In4Ga3Sb7 (space group Cm) was studied in GGA-PBEsol, where its calculated energy separation between the highest filled and lowest empty states equals 0.000 eV.
Substitutional Hf on the Nb site in NbRhCuIn (space group F-43m) (1-in-8 replacement) was studied in r2SCAN+SOC, where its calculated energy separation between the highest filled and lowest empty states equals 0.000 eV.